First-principles data

A-type lanthanum sesquioxide, titanium dopant on a lanthanum site (Ti(La)), net spin 1 μB at charge 0 and 0 μB at charge -1, in a metastable form at charge 0
functional: DD-r²SCAN
remark: the spin is unsure; a lower electronic state was found
transition level above valence band (0/-1): 5.15 eV
transition level below conduction band (0/-1): 0.89 eV